{"formula": "In0.25Al0.75N/Al0.3125Ga0.6875N heterojunction, (0001) orientation, at the in-plane lattice constant of GaN", "xc": "HSE06 with spin–orbit coupling", "theoretical second layer's gap [eV]": 3.80}
{"formula": "lead sulfide (111) (Fm-3m) covered by yttrium oxyfluoride (0001) (R-3m)", "xc": "r2SCAN+rVV10 with HSE06 band edges", "valence offset (film less substrate) [eV]": -3.80, "conduction offset (film less substrate) [eV]": 2.41}
{"formula": "WSi2N4 monolayer/tantalum(111) interface", "xc": "r2SCAN+rVV10 with HSE06 band edges", "remark": "this method failed a lab check: a barrier's change between two contacts, against spectra", "electron barrier [eV]": 0.107, "hole barrier [eV]": 2.59}
{"formula": "Pna21 ZnGeN2(100) on P63mc ZnO(10-10)", "xc": "r2SCAN+rVV10", "work of separation [J/m²]": 3.11, "shortest distance across [Å]": 1.85, "interface dipole [eV]": 0.496}
{"formula": "tantalum carbide (100) (Fm-3m)/molybdenum(100) (Im-3m) junction, coincidence cell 2", "xc": "r2SCAN+rVV10", "work of separation [J/m²]": 3.60, "shortest distance across [Å]": 2.22, "contact potential [eV]": -0.312}
{"formula": "Ti3AlN(111) (Pm-3m)/copper(111) (Fm-3m) junction, coincidence cell 2", "xc": "r2SCAN+rVV10", "work of separation [J/m²]": 3.91, "shortest distance across [Å]": 2.37, "contact potential [eV]": -0.300}
{"formula": "P3121 GeO2(10-10) on P63/mmc MoS2(0001)", "xc": "r2SCAN+rVV10", "shortest distance across [Å]": 2.55}
{"formula": "magnesium fluoride (100) (P4_2/mnm) covered by zirconia(111) (Fm-3m)", "xc": "r2SCAN+rVV10 with HSE06 band edges", "valence offset (film less substrate) [eV]": 3.13, "conduction offset (film less substrate) [eV]": -1.50}
{"formula": "B1 CTa", "xc": "r2SCAN+rVV10", "theoretical band gap [eV]": 0.00}
{"formula": "Pm-3m ZrRu(100) on P4/nmm BaHBr(001)", "xc": "r2SCAN+rVV10", "remark": "this method failed a lab check: work of separation", "work of separation [J/m²]": 0.987}
{"formula": "ditantalum nitride (0001) (P-31m)/Rb2PtC2(11-20) (P-3m1) interface", "xc": "r2SCAN+rVV10 with HSE06 band edges", "remark": "this method failed a lab check: a barrier's change between two metals on one substrate", "electron barrier [eV]": 0.633, "hole barrier [eV]": 0.855}
{"formula": "P312 SrGeTeO6(0001) on R-3m LiCoO2(0001)", "xc": "r2SCAN+rVV10 with HSE06 band edges", "valence offset (film less substrate) [eV]": -2.69, "conduction offset (film less substrate) [eV]": -1.70}
{"formula": "PrMg(110) (Pm-3m)/aluminum phosphide (110) (F-43m) junction", "xc": "r2SCAN+rVV10", "shortest distance across [Å]": 2.71, "interface dipole [eV]": -1.14}
{"formula": "SrGeTeO6(11-20) (P312)/molybdenum ditelluride (0001) (P6_3/mmc) junction", "xc": "r2SCAN+rVV10", "work of separation [J/m²]": 0.394, "shortest distance across [Å]": 1.89, "interface dipole [eV]": 0.998}
{"formula": "Cmc21 WP2(021) on P42/mnm MgH2(110), fit 3", "xc": "r2SCAN+rVV10", "shortest distance across [Å]": 1.41, "interface dipole [eV]": 1.85}
{"formula": "Pnnm RuSb2(110) on Fd-3m Si(110)", "xc": "r2SCAN+rVV10", "work of separation [J/m²]": 1.59, "shortest distance across [Å]": 2.52, "interface dipole [eV]": -0.624}